Computed values

At the r²SCAN+rVV10 level, the reaction O-H* + HfCp(NMe2)3 → O-Hf(C5H5)(NMe2)2* + HNMe2 (HfCp(NMe2)3 = (cyclopentadienyl)tris(dimethylamido)hafnium) at a full inhibitor layer of butylphosphonic acid (bound by BuPO3H2 + OH* → PC4H10O3* + H2O; 3.4 per nm²), less one molecule per cell, on amorphous SiO2 with 4.1 OH per nm² (1.45 nm² cell) (remark: a spectator ligand has slipped on or left its metal; one patch of a glass that a learned potential made; the slab has a lower form) shows a transition-state Bader charge of the reacting O atom of -1.59 e, a transition-state Bader charge of the reacting H atom of 0.47 e, a transition-state Bader charge of the reacting Hf atom of 2.48 e and a transition-state Bader charge of the reacting N atom of -1.19 e.

At the r²SCAN+rVV10 level, the reaction Mo(cht)(CO)3 → Mo(cht)(CO)2* + CO (Mo(cht)(CO)3 = tricarbonyl(cycloheptatriene)molybdenum) on amorphous Al2O3 with 7.2×10¹⁴ OH/cm² (1.11 nm² cell) (remark: one patch of a glass that a learned potential made; the slab has a lower form) shows a transition-state Bader charge of the reacting O atom of -1.40 e, a transition-state Bader charge of the reacting Mo atom of 1.48 e and a transition-state Bader charge of the reacting C atom of 1.05 e.

At the r²SCAN+rVV10 level, the reaction O-H* + HfCp2Me2 → O-Hf(C5H5)2Me* + CH4 (HfCp2Me2 = bis(cyclopentadienyl)dimethylhafnium) at a full inhibitor layer of bis(dimethylamino)dimethylsilane (bound by SiMe2(NMe2)2 + H* → SiC4H12N* + C2H7N; 1.7 per nm²), less one molecule per cell, on amorphous HfO2 with 6.7×10¹⁴ OH/cm² (1.19 nm² cell) (remark: one patch of a glass that a learned potential made) shows a transition-state Bader charge of the reacting O atom of -1.32 e, a transition-state Bader charge of the reacting H atom of 0.41 e, a transition-state Bader charge of the reacting Hf atom of 2.20 e and a transition-state Bader charge of the reacting C atom of -0.46 e.